HSE run on hexagonal La2O3 (space group P-3m1), Al_La-H_i pair, charge 0, spin 1/2, about C1 symmetry, nucleus: La with 7 O at 2.33 to 2.75 Å, 3.86 Å from the atom with the most spin (remark: this charge is never the stable one; the cell is far too small for this state; the isotropic part lacks core polarization) finished: lanthanum-139 principal hyperfine constant closest to zero = 22.4 MHz, middle eigenvalue of the ¹³⁹La hyperfine interaction tensor (ordered by absolute value) = 23.4 MHz, lanthanum-139 principal hyperfine constant Azz (largest in magnitude) = 23.6 MHz
HSE run on HfO2 (space group Pca21), La on Hf's site next to Si on Hf's site, charge 0, spin 1/2, about C1 symmetry, nucleus: La with 8 O at 2.32 to 2.90 Å, part of the defect, 4.54 Å from the atom with the most spin (remark: a lower, rearranged state exists; the electron may be partly the host's own; the isotropic part lacks core polarization) finished: lanthanum-139 principal hyperfine constant closest to zero = 20.0 MHz, middle eigenvalue of the ¹³⁹La hyperfine interaction tensor (ordered by absolute value) = 20.2 MHz, lanthanum-139 principal hyperfine constant Azz (largest in magnitude) = 47.6 MHz